MnNbAs₂ [P3̄m1] was studied in MACE-MPA-0 (machine-learned potential), where its softest optical mode frequency at q = 0 (negative if unstable) equals 161.5 cm⁻¹.

In₂GaSb₃ [Imm2] was studied in PET-OMAD-S (machine-learned potential), where its softest optical mode frequency at q = 0 (negative if unstable) equals 43.70 cm⁻¹.

NaAlSSe [R3m] was studied in LDA, where its softest optical mode frequency at q = 0 (negative if unstable) equals 134.0 cm⁻¹.

HfTiGeSi3 [C2] was studied in PET-OMat-S (machine-learned potential), where its softest optical mode frequency at q = 0 (negative if unstable) equals 118.7 cm⁻¹.